{"formula": "hydroxylated α-Al2O3(0001) surface bearing 15.3 bridging OH per nm²", "case": "reaction OH* + H2O2 → OOH* + H2O (surface group's replacement), 1.37 nm² supercell", "xc": "r2SCAN+rVV10", "remark": "charges from the smooth valence density", "Bader charge Q_B (reacting H, TS) [e]": 0.65}
{"formula": "H-covered Ru(0001) (θ = 1 ML, fcc sites)", "case": "surface Ru atom (bonded to 3 H and 9 Ru, and to Al of the adsorbate; 0.1 Å above the adsorbate-free surface's top heavy atom) beside intact adsorbed AlMeCl2, adsorption density 0.99 nm⁻²", "xc": "RPBE ΔSCF on r2SCAN+rVV10 geometries", "remark": "its lab check passed, but had no case like this", "Ru 3d5/2 core-level binding energy (CLBE, Fermi-level reference, aligned to one measured peak) [eV]": 279.77, "Ru 3d5/2 CLS relative to the substrate component [eV]": -0.22}